DFT-r2SCAN run on polar orthorhombic (Pca21) ZrO2 with Sr on 6.25% of the cation sites and W on 6.25% of the cation sites, stress-free, one quasi-random Zr28Sr2W2O64 cell (remark: not checked against measurements) finished: cell length a = 5.308 Å, lattice parameter b = 5.103 Å, c-axis lattice parameter = 5.129 Å
LAK on r2SCAN geometries run on cubic BN (F-43m) containing 2.7×10²¹ cm⁻³ substitutional C on B sites (3.12% site fraction), periodic dopant array, charge state q = 0, cell fixed to the undoped r2SCAN lattice, local symmetry 3m, no SOC (remark: not checked against measurements; the valence band edge is ill-defined) finished: mean energy of the minority-spin C p level in the conduction band (above the valence band edge) = 5.73 eV, bottom of the minority-spin C p level in the conduction band (above the valence band edge) = 5.09 eV, top of the minority-spin C p level in the conduction band (above the valence band edge) = 5.97 eV, filling of the minority-spin C p level in the conduction band = 0.0 %, share on C of the minority-spin C p level in the conduction band = 42 %
harmonic transition-state theory on rev-vdW-DF2 run on Ti(C6H6)2* → Ti(C6H6)* + C6H6* step on Si-terminated C54 TiSi2(111) at a CH3 pre-coverage of 7.7 nm⁻², 1.82 nm² surface supercell (remark: this method missed its lab check on clean surfaces' barriers; the surface itself rearranges; may be too fast, as any rise to the separated fragments isn't counted) finished: log10 of the forward rate constant in s⁻¹ at 200 °C = -8.5, log10 of the forward rate constant in s⁻¹ at 300 °C = -4.8, log10 of the forward rate constant in s⁻¹ at 400 °C = -2.2, log10(reaction probability per collision from the gas) at 300 °C, site blocking by the layer ignored = -17.3
PBEsol on r2SCAN geometries run on HfC (Fm-3m, no. 225), Os-for-Hf substitution, chemical potentials bounded by the elemental phases or spontaneous vacancy formation, competing compounds not considered (remark: not checked against measurements) finished: Os impurity formation energy in the Hf-rich limit, referenced to bulk Os = 3.46 eV, Os impurity formation energy in the C-rich limit, referenced to bulk Os = 2.24 eV
rev-vdW-DF2 run on Si3H8* → SiH3SiH2* + SiH3* on CO-precovered (8.6 nm⁻²) Ni/Si-terminated NiSi(111), 1.16 nm² surface supercell (remark: the barrier may be too high, as the path starts above the reactants' lowest state; the surface itself rearranges; the layer rearranges into a higher form than its reference, and a lower one may exist) finished: breaking Si–Si bond length in the transition state = 3.20 Å, magnitude of the TS imaginary frequency with the slab atoms held fixed = 92 1/cm, net Bader charge of the adsorbate at the transition state = -0.05 e, ZPVE correction to the forward barrier height = -0.06 eV
DFT-HSE06 run on α-As2Se3, Pt-for-As substitution, 4e site, 3-fold Se coordination, ⟨d⟩ = 2.42 Å (remark: spin-orbit coupling matters here, and is left out; less sure for a partly filled d or f shell) finished: donor level (+1/0) above Ev = 0.55 eV, donor level (+1/0) below Ec = 1.48 eV, acceptor level (0/-1) above Ev = 1.24 eV, acceptor level (0/-1) below Ec = 0.80 eV
DFT-HSE06 run on near-interface C interstitial in nitrided SiO2/4H-SiC on the polar faces, 0.6 Å into the amorphous SiO2 from interface 2, the C face, (000-1), of 4H-SiC against nitrided SiO2, bonded to 2 C at charge +2, bonded to 1 C + 3 Si at charge -2 (remark: one site in one model; includes a wider rearrangement of the stack; its rebonding leaves an atom further out short of a bond; the defect moves or rebonds away from this site; not converged with the cell's size; this method missed its lab check) finished: E_opt(+1 → 0) above EV of 4H-SiC = 2.03 eV, structural relaxation energy after vertical charging, q = +1 to q = 0 = 0.67 eV, E_opt(0 → +1) above EV of 4H-SiC = 0.67 eV, structural relaxation energy after vertical charging, q = 0 to q = +1 = 0.69 eV, configuration coordinate displacement ΔQ for the +1/0 transition = 2.0 amu^½ Å
DFT-r2SCAN run on amorphous InGaZnO4 (cooled at 270 K/ps), O atom (bonded to 2 In, 1 Ga and 1 Zn; to 1 In, 1 Ga and 2 Zn without the defect; 2.00 Å from the defect) at an O vacancy with one H 4.0 Å away (charge +1; as H on metal; the missing O was bonded to 1 In and 2 Zn; the metals nearest to the vacant site are Zn at 1.8 Å, In at 2.2 Å, Zn at 2.3 Å, In at 2.8 Å and Ga at 3.1 Å) (remark: such values missed their lab check; a learned potential made the glass; includes a lasting rearrangement of the glass) finished: oxygen-17 quadrupolar coupling C_Q = -2.44 MHz, quadrupolar asymmetry = 0.21